crystal & symmetry & functional & result \\
\hline
TaWAl2 & Pm & r2SCAN & unscreened Drude plasma frequency ħω_p 4.70 eV; lowest principal unscreened plasma frequency 4.37 eV; ħω of the lowest plasmon 19.12 eV; solar energy absorption of an opaque layer 44 %; luminous transmittance T_lum for a 10 nm thin film 18 %; spectral width of the hyperbolic regime 0.00 eV \\
monoclinic AsTeSe4 & C2/m & r2SCAN+rVV10 & unscreened Drude plasma frequency ħω_p 3.36 eV; lowest principal unscreened plasma frequency 2.93 eV; ħω of the lowest plasmon 0.79 eV; width of the transparency window above the plasmon 0.00 eV; solar energy absorption of an opaque layer 55 %; luminous transmittance T_lum for a 10 nm thin film 19 % \\
tetragonal ZrNb2 & I4/mmm & r2SCAN & unscreened Drude plasma frequency ħω_p 5.56 eV; lowest principal unscreened plasma frequency 4.52 eV; ħω of the lowest plasmon 9.82 eV; plasmonic quality factor −ε_1/ε_2 at 633 nm 0.34; solar energy absorption of an opaque layer 33 %; luminous transmittance T_lum for a 10 nm thin film 22 % \\
rhombohedral LaNiPd2Ga4 & R-3m & r2SCAN & unscreened Drude plasma frequency ħω_p 4.91 eV; lowest principal unscreened plasma frequency 2.96 eV; ħω of the lowest plasmon 13.76 eV; plasmonic quality factor −ε_1/ε_2 at 633 nm 0.07; solar energy absorption of an opaque layer 40 %; luminous transmittance T_lum for a 10 nm thin film 31 % \\
orthorhombic YPd6Au6 & Immm & r2SCAN & unscreened Drude plasma frequency ħω_p 4.70 eV; lowest principal unscreened plasma frequency 4.63 eV; plasmonic quality factor −ε_1/ε_2 at 633 nm 0.37; solar energy absorption of an opaque layer 36 %; luminous transmittance T_lum for a 10 nm thin film 28 %; spectral width of the hyperbolic regime 0.00 eV \\
Y4AsTeSe2 & P2/m & r2SCAN+rVV10 & unscreened Drude plasma frequency ħω_p 3.98 eV; lowest principal unscreened plasma frequency 3.24 eV; ħω of the lowest plasmon 2.03 eV; width of the transparency window above the plasmon 0.00 eV; plasmonic quality factor −ε_1/ε_2 at 633 nm 0.35; solar energy absorption of an opaque layer 50 % \\
monoclinic IrAsTe4 & P2/m & r2SCAN+rVV10 & unscreened Drude plasma frequency ħω_p 4.53 eV; lowest principal unscreened plasma frequency 4.20 eV; ħω of the lowest plasmon 18.98 eV; solar energy absorption of an opaque layer 41 %; luminous transmittance T_lum for a 10 nm thin film 14 %; spectral width of the hyperbolic regime 0.00 eV \\
tetragonal Y2ScPd & P4/mmm & r2SCAN & unscreened Drude plasma frequency ħω_p 3.46 eV; lowest principal unscreened plasma frequency 2.84 eV; ħω of the lowest plasmon 11.72 eV; plasmonic quality factor −ε_1/ε_2 at 633 nm 0.40; solar energy absorption of an opaque layer 44 %; luminous transmittance T_lum for a 10 nm thin film 37 % \\
cubic YRhAgIn & F-43m & r2SCAN & unscreened Drude plasma frequency ħω_p 5.33 eV; ħω of the lowest plasmon 12.02 eV; plasmonic quality factor −ε_1/ε_2 at 633 nm 0.33; solar energy absorption of an opaque layer 39 %; luminous transmittance T_lum for a 10 nm thin film 39 %; average interband contribution to Im(ε) in the 800–2500 nm range 31 \\
tetragonal La2Pd5Ag & I4/mmm & r2SCAN & unscreened Drude plasma frequency ħω_p 4.21 eV; lowest principal unscreened plasma frequency 4.04 eV; ħω of the lowest plasmon 0.85 eV; width of the transparency window above the plasmon 0.14 eV; solar energy absorption of an opaque layer 50 %; luminous transmittance T_lum for a 10 nm thin film 19 % \\
tetragonal CaNi4Ge2 & P42/mnm & r2SCAN & unscreened Drude plasma frequency ħω_p 3.53 eV; lowest principal unscreened plasma frequency 2.72 eV; ħω of the lowest plasmon 16.67 eV; plasmonic quality factor −ε_1/ε_2 at 633 nm 0.44; solar energy absorption of an opaque layer 38 %; luminous transmittance T_lum for a 10 nm thin film 29 % \\
orthorhombic NbMo5 & Cmmm & r2SCAN & unscreened Drude plasma frequency ħω_p 7.48 eV; lowest principal unscreened plasma frequency 7.40 eV; ħω of the lowest plasmon 11.15 eV; plasmonic quality factor −ε_1/ε_2 at 633 nm 0.05; solar energy absorption of an opaque layer 33 %; luminous transmittance T_lum for a 10 nm thin film 14 % \\
monoclinic Y8PtIn2 & C2/m & r2SCAN & unscreened Drude plasma frequency ħω_p 1.78 eV; lowest principal unscreened plasma frequency 1.69 eV; ħω of the lowest plasmon 12.18 eV; plasmonic quality factor −ε_1/ε_2 at 633 nm 0.27; solar energy absorption of an opaque layer 44 %; luminous transmittance T_lum for a 10 nm thin film 32 % \\
monoclinic Ac2C2I & C2/c & r2SCAN+rVV10 & unscreened Drude plasma frequency ħω_p 2.60 eV; lowest principal unscreened plasma frequency 0.53 eV; ħω of the lowest plasmon 10.42 eV; solar energy absorption of an opaque layer 57 %; luminous transmittance T_lum for a 10 nm thin film 39 %; spectral width of the hyperbolic regime 0.60 eV \\
tetragonal Cu12GeSi3 & P4/mmm & r2SCAN & unscreened Drude plasma frequency ħω_p 7.85 eV; lowest principal unscreened plasma frequency 7.75 eV; ħω of the lowest plasmon 17.96 eV; plasmonic quality factor −ε_1/ε_2 at 633 nm 2.2; solar energy absorption of an opaque layer 24 %; luminous transmittance T_lum for a 10 nm thin film 42 % \\
trigonal Mg3RhAg2 & P-3m1 & r2SCAN & unscreened Drude plasma frequency ħω_p 5.90 eV; lowest principal unscreened plasma frequency 5.35 eV; ħω of the lowest plasmon 10.16 eV; plasmonic quality factor −ε_1/ε_2 at 633 nm 1.0; solar energy absorption of an opaque layer 25 %; luminous transmittance T_lum for a 10 nm thin film 34 % \\
orthorhombic Zr2Ag3Al2 & Cmmm & r2SCAN & unscreened Drude plasma frequency ħω_p 3.64 eV; lowest principal unscreened plasma frequency 2.52 eV; ħω of the lowest plasmon 12.45 eV; plasmonic quality factor −ε_1/ε_2 at 633 nm 0.16; solar energy absorption of an opaque layer 40 %; luminous transmittance T_lum for a 10 nm thin film 22 % \\
tetragonal HfAl8 & I4/mmm & r2SCAN & unscreened Drude plasma frequency ħω_p 5.79 eV; lowest principal unscreened plasma frequency 5.33 eV; ħω of the lowest plasmon 16.36 eV; plasmonic quality factor −ε_1/ε_2 at 633 nm 0.65; solar energy absorption of an opaque layer 21 %; luminous transmittance T_lum for a 10 nm thin film 10 % \\
orthorhombic SrMgCu10 & Pmmm & r2SCAN & unscreened Drude plasma frequency ħω_p 5.52 eV; lowest principal unscreened plasma frequency 4.80 eV; ħω of the lowest plasmon 7.77 eV; plasmonic quality factor −ε_1/ε_2 at 633 nm 1.1; solar energy absorption of an opaque layer 27 %; luminous transmittance T_lum for a 10 nm thin film 36 % \\
orthorhombic Mg3PdSn & Pmma & r2SCAN & unscreened Drude plasma frequency ħω_p 5.95 eV; lowest principal unscreened plasma frequency 4.95 eV; ħω of the lowest plasmon 11.25 eV; plasmonic quality factor −ε_1/ε_2 at 633 nm 0.52; solar energy absorption of an opaque layer 28 %; luminous transmittance T_lum for a 10 nm thin film 17 % \\
tetragonal Co2FeAl & P4/mmm & r2SCAN & unscreened Drude plasma frequency ħω_p 4.59 eV; lowest principal unscreened plasma frequency 4.53 eV; ħω of the lowest plasmon 17.84 eV; solar energy absorption of an opaque layer 44 %; luminous transmittance T_lum for a 10 nm thin film 18 %; spectral width of the hyperbolic regime 0.00 eV \\
tetragonal Sc3FeZn2 & P4/mmm & r2SCAN & unscreened Drude plasma frequency ħω_p 4.43 eV; lowest principal unscreened plasma frequency 3.51 eV; ħω of the lowest plasmon 13.55 eV; solar energy absorption of an opaque layer 46 %; luminous transmittance T_lum for a 10 nm thin film 35 %; spectral width of the hyperbolic regime 0.00 eV \\
hexagonal Mn3Sn & P63/mmc & r2SCAN & unscreened Drude plasma frequency ħω_p 1.93 eV; ħω of the lowest plasmon 15.44 eV; plasmonic quality factor −ε_1/ε_2 at 633 nm 0.08; solar energy absorption of an opaque layer 44 %; luminous transmittance T_lum for a 10 nm thin film 28 %; average interband contribution to Im(ε) in the 800–2500 nm range 40 \\
monoclinic Mg8Au2In & C2/m & r2SCAN & unscreened Drude plasma frequency ħω_p 5.64 eV; lowest principal unscreened plasma frequency 4.82 eV; ħω of the lowest plasmon 10.70 eV; plasmonic quality factor −ε_1/ε_2 at 633 nm 1.5; solar energy absorption of an opaque layer 19 %; luminous transmittance T_lum for a 10 nm thin film 23 % \\